Computed values

Formula, Space group, Case, Theory, Electronic density of states near the Fermi level (within about 0.2 eV) [states/eV per atom]
Hf5MoRu4, P4/mmm, -, r2SCAN+SOC, 0.428
tetragonal AuPt5V4, P4/mmm, "(110) facet, 7.6 Å thick film", PBEsol, 1.235